Compound  Space group  Case  Functional  Remark  Seebeck coefficient α for a doping density of 1e+18/cm³ at 900 K [μV/K]  Seebeck coefficient α for a doping density of 1e+19/cm³ at 900 K [μV/K]  Seebeck coefficient α for a doping density of 1e+20/cm³ at 900 K [μV/K]  Seebeck coefficient α for a doping density of 1e+21/cm³ at 900 K [μV/K]
monoclinic ordered CuTe0.5Se1.5  Cc, No. 9  p-type conduction  r²SCAN + spin-orbit coupling  The undoped crystal's own electrons and holes change the coefficient by 10 μV/K or more up to 10¹⁹ per cm³ at 600 K and up to 10²⁰ at 900 K, and the second set's often at heavier doping and lower temperature too. Those values hang on the gap, and on giving electrons and holes the same relaxation time. r2SCAN usually makes a gap too narrow. HSE06 gives these bands a gap of 0.97 eV  4  99  329  177